First-principles data

r²SCAN+rVV10 run on IrV5Te12 (Cm) finished: formation energy per atom = -0.41 eV/atom